Simulation summary

rev-vdW-DF2 predicts that an ordered monolayer of the carboxylic acid C3H6O2 (R-COOH → RCOO* + ½ H2, R = ethyl) on bare RuAl(110) (3.19 molecules per nm², 2 per cell) (remark: this kind of calculation missed its lab check; r2SCAN+rVV10's magnetism here may be an artefact; such changes were mostly too negative) has a work function change upon coating of -1.06 eV. r2SCAN with HSE06 band edges predicts that W incorporated on the Si sublattice in zirconium silicate (space group I4₁/amd, tetragonal) (remark: spin-orbit coupling matters here, and is left out; less sure for a partly filled d or f shell; the carriers may be the host's own; a charge may not be stable; the host's gap may be too narrow) has a transition level ε(1-/3-) measured from the VBM of 5.76 eV and a transition level ε(1-/3-) measured down from the CBM of 0.69 eV. RPBE//rev-vdW-DF2 predicts that the reaction Si(CH3)3(OC(CH3)(CHC(CH3)(O)))* → Si(CH3)2(OC(CH3)(CHC(CH3)(O)))* + CH3* on Co(0001) (remark: DFT didn't follow the whole path; the reactant is unbound in this method, so this means little) has an energy barrier for the surface reaction from the adsorbed initial state of 1.61 eV. DD-PBE0 on HSE06 geometries gives a Rh substitutional in carbon (space group Fd-3m, cubic) (charge 0, spin 1/2, about C3v symmetry, nucleus: C with 4 C at 1.52 to 1.55 Å, 2.26 Å from the atom with the most spin, mean of 3 alike) a ¹³C Fermi contact term a of 38.0 MHz, an axial component b of the carbon-13 hyperfine tensor (A∥ = a + 2b) of 3.07 MHz and a spin density integrated over the atom's Voronoi cell of 0.028 electrons. transition-state theory on rev-vdW-DF2 with r2SCAN+rVV10's prefactor predicts that atomic V on a single ZrS₂ sheet (1T polytype, isolated adatom) (remark: the same calculation in r2SCAN+rVV10 missed its lab check on barriers) has a site-to-site jump frequency per path along the easiest direction at 25 °C of 1.2e-05 s⁻¹, a site-to-site jump frequency per path along the easiest direction at 100 °C of 0.041 s⁻¹, a site-to-site jump frequency per path along the easiest direction at 250 °C of 470 s⁻¹ and a site-to-site jump frequency per path along the easiest direction at 400 °C of 83000 s⁻¹. RPBE//rev-vdW-DF2 predicts that the reaction CH₃C(O)₂CHC(CH)O* + O* → CH₃C(O)₂CHC(C)O* + OH* on the Rh(100) surface has an activation energy relative to the separately adsorbed reactants of 1.07 eV. DD-PBE0 on HSE06 geometries predicts that a complex of N incorporated on the O sublattice and Ga incorporated on the In sublattice in bixbyite indium(III) oxide (charge 0, spin 1/2, on the In site with 6 O at a mean 2.19 Å, about C1 symmetry, nucleus: In with 5 O at 2.15 to 2.23 Å and 1 N at 2.18 Å, 2.18 Å from the atom with the most spin) (remark: the isotropic part lacks core polarization) has a Fermi contact hyperfine parameter a of ¹¹⁵In of -182 MHz and a ¹¹⁵In anisotropic HF coupling A_aniso (A∥ = A_iso + 2A_aniso) of -2.14 MHz. PBEsol ΔSCF on r2SCAN geometries gives F on O's site next to a vacancy of Si in HfSiO4 (space group I41/amd) (charge -3, atom: O with 2 Hf at 1.92 to 1.97 Å, 1.8 Å from the defect) (remark: such values missed their lab check) an O 1s XPS chemical shift relative to the defect-free host of -3.02 eV. r2SCAN+rVV10 predicts that a single P atom on free-standing monolayer 1H-MoS₂ with O substituting one S in the top layer (from-below landing configuration) has a perpendicular height above the median plane of the sheet of -3.69 Å, a Bader net charge Q_P of 0.41 e, a μ_P (PAW sphere) of 0.35 μ_B, a nearest-neighbor distance from guest P to sheet S of 1.99 Å, a largest sheet-atom displacement of 0.05 Å and a net spin moment of 1 μ_B. RPBE//rev-vdW-DF2 gives Cl adsorbed on the Si-terminated (112) surface of tetragonal WSi₂ with 7.2 preadsorbed N atoms per nm² (surface cell area 1.24 nm²) (remark: the same calculation in rev-vdW-DF2 missed its lab check on clean surfaces; the surface itself rearranges) a surface binding energy of the adsorbate, E_b (negative if bound) of -3.46 eV and a change in adsorbate binding energy from the clean surface (positive = weakened, negative = strengthened) of 0.03 eV. one-shot HSE06 on r2SCAN+rVV10 orbitals and geometries gives a freestanding (010)-oriented HfO₂ thin film 6 cation layers thick, cut from the ferroelectric orthorhombic Pca2_1 phase (polar axis c, 2×1 cell, bare, doped with 1 La for Hf and 1 interstitial H per 53 Å² cell, dopants in the outermost cation layer at the face with the higher vacuum level before doping) (remark: the same calculation in r2SCAN+rVV10 missed its lab check) a segregation energy E_seg relative to the centre of the film (negative if favourable) of -2.052 eV per La. PBEsol on r2SCAN geometries predicts that Ta in an interstitial position in titanium silicon carbide (space group P6₃/mmc, hexagonal) (remark: not checked against measurements; it pushes an atom of Ti off its site) has a Ta defect formation energy (reference: elemental bulk Ta) of 2.46 eV. RPBE gives a Ga DB backed by three N atoms near the interface of SiO₂ with the polar faces of Al₀.₂₅Ga₀.₇₅N (0.6 Å into the Al0.25Ga0.75N from interface 1, the metal face, (0001), of Al0.25Ga0.75N against SiO2, total charge 0, reaction: among the atoms of Ga-H + H2O, a step that breaks Ga-H and O-H and forms Ga-O and H-H) (remark: one path at one site in one model; a more direct path may be much lower; not checked against measurements) a relative energy of the transition structure (zero: neutral passivated defect alone + gaseous H₂O) of -0.44 eV. RPBE on rescaled r2SCAN geometries gives one additional C atom incorporated in an amorphous Ru₇₀Ta₃₀ matrix (in one cell, at the highest saddle of the easiest endless path, with nearby atoms Ru 1.92, Ru 2.03, Ta 2.07, Ta 2.17 Å away, without zero-point energy) (remark: not checked against measurements; for H in metallic glasses such barriers are mostly above the measured ones; a learned potential made the glass) an E_a,perm per atom (diamond reference) of 1.07 eV and an E_a,diff of 1.33 eV. LAK on r2SCAN geometries predicts that a Zn atom (bonded to 4 O; 2.78 Å from the defect) at an O vacancy (charge +2; the missing O was bonded to 2 In and 2 Zn; nearest metals In at 2.2 Å, Zn at 2.2 Å, In at 2.3 Å, Zn at 2.8 Å and Zn at 3.4 Å) in amorphous In-Zn-O with In:Zn = 1:2 (remark: such values missed their lab check; a learned potential made the glass) has a zinc-67 quadrupolar coupling C_Q of 26.2 MHz. PBEsol ΔSCF on r2SCAN+rVV10 geometries gives an O atom (bonded to C and Ti; one of 2 alike) of intact adsorbed Ti(OiPr)4 on amorphous Al2O3 with 7.2 OH per nm² (coverage 0.45 per nm²) (remark: not checked against measurements; one small patch, and a learned potential made the glass; the surface is metastable, as it has a lower form; a bond of the surface opens) a core-level O 1s binding-energy shift relative to O bonded to C and Ti in gaseous Ti(OiPr)4 of 0.38 eV. r2SCAN meta-GGA predicts that an H atom (neighbours Ga at 1.71 Å (which has 4 O), Ga at 1.76 Å (4 O); nearest O at 2.31 and 2.44 Å) at interstitial H (charge -1; as H on metal; nearest metals Ga at 1.7 Å, Ga at 1.8 Å, Ga at 2.7 Å, Ga at 3.2 Å and Ga at 3.2 Å) in amorphous In-Ga-O with In:Ga = 1:5 (remark: such values missed their lab check, which had only other elements; a learned potential made the glass; usually not the lowest form at this charge) has a ²H C_Q of -0.042 MHz and an asymmetry parameter η of the electric field gradient tensor of 0.81. r2SCAN+rVV10 predicts that the etch step (*Ge)2GeBr2 + HBr(g) → (*Ge)GeBr3 + *GeH (HBr breaking the Ge-Ge back bond; once the site has reacted with 1 HBr) on Ge(111) with a single hydrogen atom chemisorbed on each first-layer germanium atom (1.25 nm² surface cell) (remark: its k-points omit Γ, so the gap may be too wide) has a calculated E_g of the thin slab before reaction, surface states included of 1.41 eV, a calculated thin-slab band gap including surface states at the transition state of 0.64 eV and a calculated thin-slab band gap including surface states with the products adsorbed of 0.83 eV. r2SCAN+rVV10 predicts that the etch step *GaF2 + HF(g) → *GaF2-F + H (on 1 P), where F is shared with Ga (HF splitting its H-F bond; once the site has reacted with 2 HF) on GaP(110) at zero adsorbate coverage (1.25 nm² surface cell) (remark: not checked against measurements; a barrierless path may exist) has an activation energy from an intermediate of 0.54 eV, a transition state energy with respect to the separated reactants of -0.78 eV and a barrier for the reverse step, starting from an intermediate of 0.65 eV. r2SCAN-D4/SMD//B3LYP-D4 gives cleavage of the gallium-nitrogen (Ga-N) bond of the GaN model cluster Ga(NH₂)₂(NH₃)-NHGa(NH₂)₂(NH₃) by H₂O₂ in water, the O-O bond of H₂O₂ remaining whole (3 additional explicit water molecules, 1 M etchant, pathway in which the metal first binds the incoming group) (remark: this method missed its lab check; the change with temperature is unreliable; the metal has fewer neighbors than in many solids, so may react far more easily than its film; the metal may hold too few waters; ωB97M-V's barriers on metals are below measured ones; forms with a further bridge, which can be much lower, were left out) a log₁₀(k_TST/s⁻¹) per bond (80 °C, [etchant] = 1 M) of 6.1. r2SCAN on HSE06 geometries gives a complex of Cu in an interstitial position and Ba incorporated on the Hf sublattice in monoclinic hafnia (charge 0, spin 1/2, about C1 symmetry, nucleus: Ba with 7 O at 2.35 to 2.62 Å, part of the defect, 3.13 Å from the atom with the most spin) (remark: the sign means little, as η is near 1) a C_Q(¹³⁷Ba) of -86.7 MHz. r2SCAN+rVV10 predicts that a bilayer of GaSe-type GaInS2 (S-Ga-In-S from the bottom) on PtSe2 in AbC AccA stacking (stacking sequence read from the bottom up, capital letters denote anions, lattice-matched by strain) (remark: not checked against measurements) has a vdW gap d_vdW (atomic plane to atomic plane) of 3.108 Å, an electrostatic potential offset between vacuum plateaus (top minus bottom) of -277.1 mV, an interlayer shear phonon frequency with the layers treated as rigid of 15.3 1/cm, a rigid-layer LBM frequency of 25.2 1/cm and a 2D electron density lost by the bottom layer to the top layer of -4.08 ×10¹² cm⁻². DD-PBE0 on HSE06 geometries gives a complex of Al incorporated on the Hf sublattice and Al incorporated on the Hf sublattice in ordered Hf₀.₅Zr₀.₅O₂ (space group Pc, monoclinic) (polar orthorhombic phase, Hf and Zr in alternate (001) planes, charge -1, spin 1/2, about C1 symmetry, nucleus: O with 1 Al at 2.03 Å, 1 Hf at 2.05 Å, 1 Zr at 2.18 Å and 1 O at 2.24 Å, 2.24 Å from the atom with the most spin) (remark: this charge is never the stable one) a ¹⁷O isotropic hyperfine coupling constant of -61.1 MHz, a ¹⁷O anisotropic hfi parameter (A∥ − a)/2 of -40.2 MHz, a ¹⁷O quadrupolar coupling constant C_Q of -2.80 MHz and a spin density integrated over the atom's Voronoi cell of 0.242 electrons. ωB97M-V/SMD//B3LYP-D4 with 12 explicit outer waters predicts that the [Sn(C₃H₂O₄)(OH)₃(H₂O)]⁻ anion in water (octahedral, singlet, ligand bound by 2 carboxyl O; ligand, in any protonation state: malonate) has a summed IAO partial charge of the outer waters of -0.28 e.